First-principles data

| crystal | case | method | remark | result |
|---|---|---|---|---|
| N* on EtCp-precovered Rh(111) (1.9 EtCp/nm²) | 1.57 nm² cell | optB88-vdW//rev-vdW-DF2 | the same calculation in rev-vdW-DF2 missed its lab check on clean surfaces; the clean surface's cell may differ in width | adsorption energy penalty vs. the clean surface (positive = weaker binding) 0.04 eV |
| Al(N(CH3)2)2F on Al-terminated Ni2Al3(10-11) | - | detailed balance with unit sticking on rev-vdW-DF2 | this method missed its lab check on binding energies | log₁₀ of the desorption rate coefficient in s⁻¹ at 200 °C -14.8; log₁₀ of the desorption rate coefficient in s⁻¹ at 300 °C -8.8; log₁₀ of the desorption rate coefficient in s⁻¹ at 400 °C -4.6 |
| gas-phase dissociation Y(NH2)(NMe2)2 → Y(NH2)(NMe2) + NMe2 | - | B2GP-PLYP-D3(BJ)//ωB97X-D3(BJ) | not checked against measurements | D_0 3.61 eV |
| GeH2(GeH3)-GeH3 + H2O2 reaction in water (Ge–Ge bond oxidation, Ge cluster model) | no further explicit waters, etchant at 1 mol/L, one-step oxidation | ωB97M-V/SMD//B3LYP-D4 | this method missed its lab check; a closed shell was kept, though an open one is lower; B3LYP-D4 and ωB97M-V disagree, so the saddle may be misplaced; probably too high, as this functional overestimates saddles with a long O-O bond; ωB97M-V's barriers for Ge and SiGe are far above those from measured etch rates | ΔE‡_elec(gas) contribution to ΔG‡ (25 °C) 155.0 kJ/mol; continuum solvation contribution to ΔG‡ at 25 °C -1.3 kJ/mol; ZPE contribution to ΔG‡ at 25 °C -2.7 kJ/mol; thermal enthalpy contribution to ΔG‡ at 25 °C 2.5 kJ/mol; entropic barrier −TΔS‡ at 25 °C 35.1 kJ/mol |
| O vacancy near the interface of SiO2 on relaxed Si0.25Ge0.75(001) | 1.6 Å into the amorphous SiO2 from interface 2, at a site bonded to 2 Si, Fermi level at the VBM of Si0.25Ge0.75, against O2 molecules | HISS | one site in one model; not checked against measurements | formation energy for a defect charge of +2 8.03 eV; formation energy for a defect charge of +1 8.00 eV; formation energy for a defect charge of 0 5.57 eV |
| anatase TiO2:Zr (I41/amd) with Zr_Ti on 3.12% of Ti sites, 9.1×10²⁰ cm⁻³ | periodic array of neutral dopants, at the undoped r2SCAN lattice, no spin-orbit coupling | TASK on r²SCAN geometries | not checked against measurements | energy shift of the top of the valence band on doping, with the cores of the host atoms lined up -0.011 eV; VBM spectral weight 99 %; zirconium character of the valence band edge 0.1 %; doping-induced conduction band edge shift (aligned at the host cores) 0.026 eV; retained spectral weight at the conduction band minimum (CBM) 97 %; CBM weight on Zr 0.5 % |
| an extra Ta atom in amorphous InGaZnO4 | charge +5, mean over cells | r2SCAN | not checked against measurements; a learned potential made the glass; a saddle is unconfirmed; a lower path may be missing | migration energy barrier to a distance of 10 Å, referenced to the lowest site 5.98 eV |
| fluorinated wurtzite ZnO(10-10) with 11.9 F per nm² | F atom (in F5Mo; bonded to Mo, and to Zn of the surface; F-Mo 2.09 Å, F-surface Zn 1.91 Å) of reacted MoF6 (split into F5MoO (with O from the slab, on Zn) and F (on Zn)), coverage 0.75 per nm² | r²SCAN ΔSCF on r²SCAN+rVV10 geometries | not checked against measurements; the surface is metastable, as it has a lower form; other products may be lower | F 1s core-electron binding energy shift (ΔCEBE) relative to F bound to Mo in an isolated MoF6 molecule -1.72 eV; initial-state contribution to the fluorine 1s chemical shift from fluorine bonded to molybdenum in MoF6 vapour -1.15 eV; final-state contribution to the F 1s core-level shift relative to F bonded to Mo in gas-phase MoF6 -0.57 eV |
| AlH2(iPr-amd) adsorbed on Co(0001) | iPr-amd: N,N'-diisopropylacetamidinate | detailed balance with unit sticking on r²SCAN+rVV10//rev-vdW-DF2 | the same calculation in rev-vdW-DF2 missed its lab check on binding energies | log₁₀ of the desorption rate coefficient in s⁻¹ at 300 °C -1.0; log₁₀ of the desorption rate coefficient in s⁻¹ at 400 °C 2.0 |
| hydroxylated monoclinic ZrO2(001), with 7.5 bridging OH per nm² | band of the Si-O stretch of O bonded to Si and two Zr (mixed with the skeletal bend at Si bonded to three C and O; one mode per cell) at the reacting site after the step O-H* + SiMe3(NMe2) → O-SiMe3* + HNMe2, 1.1 nm² cell | r²SCAN+rVV10 | the product may have lower forms | mean length of the bonds involved in the stretch 1.662 Å; Cartesian interatomic force constant along the bond 20.3 eV/Å²; relative weight of the specified vibration in the band 59 % |
| Si(100)-(2×1) with every dimer capped by one OH and one H, the OH groups aligned on one side of the row | C atom (in a molecule with no bond to the surface; bonded to 2 H and 2 C) of intact adsorbed EtCOOH, coverage 0.85 per nm² | HSE06 ΔSCF on r²SCAN+rVV10 geometries | the surface is metastable, as it has a lower form; at best metastable, as a reacted form is lower | C 1s binding energy (referenced to the vacuum level of the adsorbate-free surface, calibrated to one measured line) 290.28 eV |
| reaction of Sn(CH3)4 with CH3OH to form Sn(CH3O)(CH3)3 and CH4 in the gas phase | - | PW6B95-D3(BJ)//ωB97X-D3(BJ) | - | heat of reaction ΔH at 298 K -56.3 kJ/mol |
| aluminum nitride | nearest-neighbor Hf_{Al}–Hf_{Al} pair, in its lowest form at each charge | HSE06 | the spin is unsure; not checked against measurements | formation energy relative to the unstrained crystal at -1.5% hydrostatic volume strain, defect charge 0 358 meV; formation energy relative to the unstrained crystal at +1.5% hydrostatic volume strain, defect charge 0 -347 meV; E_form(ε_biax = +2%) − E_form(ε_biax = 0), (001) plane, q = 0 -932 meV; formation enthalpy change of the defect in charge state 0 with uniaxial loading along [100] to -1% strain, preferred orientation 114 meV; formation enthalpy change of the defect in charge state 0 with uniaxial loading along [100] to +1% strain, preferred orientation -192 meV |
| fluorinated β-Ga2O3(010), with 2.9 terminal F and 8.7 bridging F per nm² | etch step *GaF3 + *O + HF(g) + H2O(g) → *GaF3-F + *O-H + H2O(g) (HF splitting its H-F bond over GaF3 and O, with H2O as the proton's relay), 1.37 nm² cell | HSE06-D3(BJ)//r²SCAN+rVV10 | not checked against measurements; a barrierless path may exist; a higher saddle may lie on the way; the saddle covers only a later part of the step; the surface is metastable, as it has a lower form | activation energy from the adsorbed state 0.86 eV; transition-state energy minus the sum of the isolated reactant energies -1.57 eV; overall energy barrier (largest increase from any state to a subsequent one, including desorption) 1.63 eV |
| bare Al(111) surface | surface Al atom (bonded to 7 Al, and to C of the adsorbate; 0.2 Å above the adsorbate-free surface's top heavy atom) beside intact adsorbed CO2, coverage 0.91 per nm² | PBEsol ΔSCF on r²SCAN+rVV10 geometries | its lab check passed, but had no case like this; at best metastable, as a reacted form is lower | Al 2p3/2 core-level binding energy relative to E_F (calibrated against one experimental peak) 72.67 eV; Al 2p3/2 relative binding energy (substrate line set to zero) 0.03 eV |
| amorphous GeS2 | reaction S-S + HBr → S-Br + H-S of one molecule with one S-S bond, at the bond with the lowest transition state found | r²SCAN on r²SCAN+rVV10 geometries | barely checked against measurements; a learned potential made the glass; probably about 0.2 eV too low, to judge by coupled cluster on molecules | energy barrier relative to the most stable pre-reaction complex at the bond 1.06 eV |
| Cl-substituted α-quartz SiO2(0001) (9.7 geminal silanols nm⁻² before, 0.7 nm⁻² OH → Cl) | recoil ejection of SiCl(OH) from the surface, kick along the outward normal to the group SiCl(OH) as a whole, which has 2 Si-O bonds to the surface and whose Si lies 1.60 Å below the highest atom, 1.44 nm² cell at 0 K, one trajectory after a recoil of 21.83 eV, the departing fragment being the kicked atoms with any ligands that hung on them, less any that have broken away | r²SCAN molecular dynamics | - | normal kinetic energy of the departing fragment at 91.42 fs 1.91 eV |
| bare rutile GeO2(110) | ordered monolayer of the carboxylic acid C9H18O2 (R-COOH → RCOO* + H*, R = octyl, H* on a surface anion) | r²SCAN+rVV10 on rev-vdW-DF2 geometries | not checked against measurements; sensitive to the slab's thickness; a small difference, which magnifies errors | energy change per molecule added on taking the packing density from 2.80 to 3.74 per nm² (negative if energy is released) -2.6 eV |
| germanium | point defect Mn_{Ge}, at the measured lattice, charge -2, spin 5/2, about Td symmetry, nucleus: Ge with 4 Ge at 2.44 to 2.45 Å, 6.19 Å from the atom with the most spin, mean of 12 alike | DD-PBE0 on HSE06 geometries | - | N↑ − N↓ in the atom's Voronoi cell 0.012 electrons |
| rhombohedral barium titanate | point defect Au_{Ba} | r2SCAN | the spin is unsure | unpaired electron number in the q = +3 state 0.0; unpaired electron number in the q = +2 state 1; unpaired electron number in the q = +1 state 0.0; unpaired electron number in the q = -1 state 0.0; m_loc(Au), q = +2, PAW-sphere projection 0.31 μB |
| amorphous In-Ga-Zn oxide (In:Ga:Zn = 10:1:1) | O atom (bonded to 3 In and 1 Ga; 2.95 Å from the defect) at an O vacancy with one H 2.5 Å away (charge -1; as H on metal; the missing O was bonded to 3 In and 1 Ga; the metals nearest to the vacant site are Ga at 1.6 Å, In at 2.1 Å, In at 2.2 Å, In at 2.4 Å and In at 3.6 Å) | LAK on r²SCAN geometries | such values missed their lab check; a learned potential made the glass; the structure isn't a minimum in HSE06; metals trap two of the electrons, and in HSE06 such forms are almost never as stable as charge +1 | NQCC C_Q for ¹⁷O -1.92 MHz |
| gas-phase ion-pair formation e⁻ + Hf(OMe)4(OMe2) → Hf(OMe)4⁻ + Me2O⁺ + e⁻ | - | PBE0-D3(BJ)//ωB97X-D3(BJ) | not checked against measurements | reaction threshold energy from thermochemistry at 0 K 10.69 eV |
| vacant O site near the junction of SiO2 with the (111) surface of Si | 2.4 Å into the amorphous SiO2 from interface 1, at a site bonded to 2 Si | HISS | one site in one model; a metastable level in HSE06; the carrier is trapped on other atoms nearby; its rebonding leaves an atom further out short of a bond; the same calculation in HSE06 missed its lab check | defect level (+2/+1) above E_V of silicon 0.08 eV |
| diffusion of the pair of substitutional Si and a vacancy on Cu sites along the Σ5 (310)[001] symmetric tilt grain boundary in θ-CuAl2 | - | RPBE | not checked against measurements; the defect's lowest form includes an antisite, and might come apart | ΔE_seg (reference: same defect in bulk CuAl2, negative = segregation favored) -0.39 eV |